Computed values

Formula; System; Functional; Remark; Emission width at 0 K (hole capture at charge -2) [eV]
4H-SiC; vacant Si site neighboring Si-site Ge, on the hexagonal site of Si and the hexagonal site of Si, net spin 3 μB at charge -1 and 2 μB at charge -2, in a metastable form at charge -2; HISS; "the spin is unsure; the pair isn't bound at some charges; such values missed their lab check"; 0.41